DFT results

1. ordered GaTe0.5Se0.5 (R3m): PBE+D3(BJ) formation energy -0.41 eV/atom
2. AgLiB2C2 (Imm2): PBEsol formation energy 0.04 eV/atom
3. vanadium(IV) oxide (VO2) (I4_1/amd): PBEsol formation energy -2.42 eV/atom; vs experiment: VO2 (alpha, monoclinic, P21/c): formation enthalpy -717.6 kJ/mol, or -2.479 eV/atom (298 K)
4. BiCa6SiN2 (Fm-3m): r2SCAN+SOC formation energy -0.97 eV/atom
5. NbTiGeSi3 (C2): PBEsol formation energy -0.60 eV/atom
6. Co2Mn (P-3m1): PBEsol formation energy 0.05 eV/atom
7. ordered TaTe1.5Se0.5 (P3m1): SCAN (remark: doubtful: it includes the strain energy of another functional's geometry) formation energy -0.42 eV/atom
8. Hf3SiO8 (Pmm2): MACE-MPA-0 (machine-learned potential) formation energy -3.28 eV/atom